Calculated properties

## beta-gallium oxide (C2/m), erbium incorporated on the gallium sublattice, neutral defect on the octahedrally coordinated Ga site
r2SCAN results
d(Er–O) for the 3 closest O atoms: 2.13 Å
Er–O stretching force constant for the 3 nearest O neighbors: 8.9 eV/Å²
distance between Er and its 4th closest O neighbour: 2.24 Å
Er–O stretching force constant for the 4th nearest O atom: 4.8 eV/Å²
interatomic distance r between Er and its 5th–6th closest O atoms: 2.27 Å
bond-stretching force constant k between Er and its 5th through 6th closest O atoms: 3.6 eV/Å²

## wurtzite zinc oxide, erbium incorporated on the zinc sublattice, q = +1
r2SCAN results
d(Er–O) for the 3 closest O atoms: 2.10 Å
Er–O stretching force constant for the 3 nearest O neighbors: 11.4 eV/Å²
distance between Er and its 4th closest O neighbour: 2.12 Å
Er–O stretching force constant for the 4th nearest O atom: 9.8 eV/Å²

## rutile SnO2 (P42/mnm), Er on Sn's site, charge -1
r2SCAN results
d(Er–O) for the 2 closest O atoms: 2.17 Å
Er–O stretching force constant for the 2 nearest O neighbors: 6.3 eV/Å²
3rd to 6th shortest Er–O interatomic distance: 2.20 Å
radial force constant per pair for the 3rd to 6th shortest Er–O distances: 5.5 eV/Å²

## indium gallium zinc oxide (R3m), erbium incorporated on the gallium sublattice, ordered model, charge q = 0
HSE06 results
d(Er–O) for the 3 closest O atoms: 2.09 Å
Er–O stretching force constant for the 3 nearest O neighbors: 11.7 eV/Å²
distance between Er and its 4th closest O neighbour: 2.15 Å
Er–O stretching force constant for the 4th nearest O atom: 6.7 eV/Å²
distance between Er and its 5th closest O neighbour: 2.17 Å
Er–O stretching force constant for the 5th nearest O atom: 6.5 eV/Å²